{"formula": "non-crystalline Al₂O₃ with 7.2 surface OH groups per square nanometer", "case": "phenol adsorbed, surface cell area 1.11 nm², p = 10 Pa", "xc": "transition-state theory on HSE06-D3(BJ)//r2SCAN+rVV10", "remark": "not checked against measurements; includes a surface proton's move; one patch of a glass that a learned potential made; the slab has a lower form", "log10 of the equilibrium fractional coverage by the intact molecule, ignoring reactions (250 °C)": -0.9}
{"formula": "amorphous SiO2 with 4.1 OH per nm², carrying the product of O-H* + Mo(NMe2)4 → O-Mo(NMe2)3* + HNMe2", "case": "H2 adsorbed, 1.45 nm² cell, gas at 10 Pa", "xc": "transition-state theory on HSE06-D3(BJ)//r2SCAN+rVV10", "remark": "not checked against measurements; one patch of a glass that a learned potential made; the adsorbed molecule has a nearly broken bond; the slab has a lower form", "log10 of the equilibrium fractional coverage by the intact molecule, ignoring reactions (250 °C)": -12.6}
{"formula": "clean tungsten (110) surface", "case": "tricarbonyl(cycloheptatriene)molybdenum adsorbed on a full inhibitor layer of 3-hexyne (bound by hexyne → C6H9* + ½ H2; 3.4 per nm²), less one molecule per cell,, surface cell area 1.48 nm², p = 10 Pa", "xc": "transition-state theory on r2SCAN+rVV10", "remark": "not checked against measurements; it binds more strongly between the inhibitors; with estimated vibrations", "log10 of the equilibrium fractional coverage by the intact molecule, ignoring reactions (250 °C)": -8.4}
{"formula": "a-Si₃N₄ slab terminated by NH₂ (4.3 nm⁻²) and NH (4.3 nm⁻²)", "case": "MoOF4 adsorbed, surface cell area 1.16 nm², p = 10 Pa", "xc": "transition-state theory on rev-vdW-DF2//r2SCAN+rVV10", "remark": "not checked against measurements; an electron probably moves on adsorption; one patch of a glass that a learned potential made; the slab has a lower form", "log10 of the equilibrium fractional coverage by the intact molecule, ignoring reactions (250 °C)": -1.1}
{"formula": "clean ruthenium (0001) surface", "case": "HfCl4 adsorbed on a full inhibitor layer of diethyl sulfide (bound by Et2S → C2H5S* + C2H5*; 2.5 per nm²), surface cell area 1.57 nm², p = 10 Pa", "xc": "transition-state theory on rev-vdW-DF2//r2SCAN+rVV10", "remark": "not checked against measurements; the inhibitors move aside, over an unknown barrier; with estimated vibrations", "log10 of the equilibrium fractional coverage by the intact molecule, ignoring reactions (250 °C)": -0.7}
{"formula": "clean copper (111) surface", "case": "methanethiol adsorbed, surface cell area 0.88 nm², p = 10 Pa", "xc": "transition-state theory on optB88-vdW//r2SCAN+rVV10", "remark": "not checked against measurements", "log10 of the equilibrium fractional coverage by the intact molecule, ignoring reactions (250 °C)": -5.6}
{"formula": "clean TiN(100) surface", "case": "tricarbonyl(cycloheptatriene)molybdenum adsorbed on a full inhibitor layer of butylphosphonic acid (bound by BuPO3H2 → PC4H10O3* + ½ H2; 5.6 per nm²), less one molecule per cell,, surface cell area 1.78 nm², p = 10 Pa", "xc": "transition-state theory on rev-vdW-DF2//r2SCAN+rVV10", "remark": "not checked against measurements; its electronic state is in doubt; with estimated vibrations", "log10 of the equilibrium fractional coverage by the intact molecule, ignoring reactions (250 °C)": -10.3}
{"formula": "non-crystalline HfO₂ with 6.7 surface OH groups per square nanometer", "case": "tricarbonyl(trimethylenemethane)ruthenium adsorbed on a full inhibitor layer of trimethoxy(propyl)silane (bound by Si(nPr)(OMe)3 + H* → SiC5H13O2* + CH4O; 2.5 per nm²), surface cell area 1.19 nm², p = 10 Pa", "xc": "transition-state theory on ωB97M-V//r2SCAN+rVV10", "remark": "not checked against measurements; one patch of a glass that a learned potential made; with estimated vibrations", "log10 of the equilibrium fractional coverage by the intact molecule, ignoring reactions (250 °C)": -8.8}